Calculated properties

Formula & Case & Method & Remark & Forward activation energy [eV] & E$_{b}$,rev referenced to the adsorbed products [eV] & Maximum uphill energy along the full pathway through desorption, from any state to any later one [eV] \\
\hline
amorphous SiO2 with 4.1 OH per nm² & reaction O-H* + (O)2Zr(C5H5)(NMe2)* → (O)3Zr(C5H5)* + HNMe2 (later ligand exchange; following O-H* + ZrCp(NMe2)3 → O-Zr(C5H5)(NMe2)2* + HNMe2 and then O-H* + O-Zr(C5H5)(NMe2)2* → (O)2Zr(C5H5)(NMe2)* + HNMe2; the grafted Zr is bonded to two O of the surface), 1.45 nm² cell & r2SCAN+rVV10 & this method missed its lab check on barriers; may be largely strain; one patch of a glass that a learned potential made & 0.19 & 0.57 & 0.63 \\